Computed values

TPSS run on Ca2AuPd (Fm-3m) finished: E_f = -0.66 eV per atom
PBEsol run on Sc2TaNbGe2 (P-4m2) finished: E_f = -0.67 eV per atom
OFR2 run on YW2B6 (P6/mmm) finished: E_f = -0.30 eV per atom
r2SCAN run on GaAlSb2 (P2/m) finished: E_f = -0.12 eV per atom